Calculated properties

| Compound | Space group | Functional | DD-r2SCANH minimum direct gap minus fundamental gap [eV] |
|---|---|---|---|
| Ag2BeGeTe4 | I-4 | DD-r²SCANH with spin-orbit coupling | 0.19 |
| tetragonal BrNTh | P4/nmm | DD-r²SCANH with spin-orbit coupling | 0.08 |